r2SCAN gives β-Mg2V2O7 (uniaxially strained by +1.6% along [100], zero transverse strain) a calculated band gap of 3.1 eV.
HSE06 gives Ca2 Ni3 in P-3m1, #164 a formation energy of 0.0 eV/atom.